Formula  Symmetry  Case  Method  Remark  Specific surface energy [J/m2]
Ba6AgO2(110) slab  C2/c  -  r²SCAN  -  0.33
Hf2ZrSnN(010) slab  Cmcm  -  r²SCAN  -  1.72
Ga4SnSb2S(112) slab  I-42m  -  r2SCAN+rVV10  may be polar  0.75
AgCrSnSe2S2  Imm2  (011) surface  r²SCAN  may be polar  0.41
Sc3Co2In4(21-30) slab  P-6  -  r²SCAN  -  1.31
Sc2MgSi2(110) slab  P4/mbm  -  r²SCAN  -  1.55
orthorhombic MoF6(230) slab  -  -  r2SCAN+rVV10  -  0.14
Y3GaN(100) slab  Pm-3m  -  r²SCAN  -  1.14
HfFeAl(101) slab  Cmcm  -  r²SCAN  -  2.22
SrBi3O6(11-23) slab  R-3  -  r²SCAN  -  0.24
Tl3AsSe4  Pnma  (021) surface  r²SCAN  -  0.17
NaAgGa2O4(20-3) slab  P2_1  -  r²SCAN  may be polar  1.06
NaIrIn5  P4/mmm  (102) surface  r²SCAN  -  0.64
La4Ti3O12  R-3  (11-26) surface  r2SCAN+rVV10  -  1.40
SrLuCuSe3(010) slab  Cmcm  -  r²SCAN  -  0.66
ZnBe3Te4(100) slab  P-43m  -  r²SCAN  -  0.62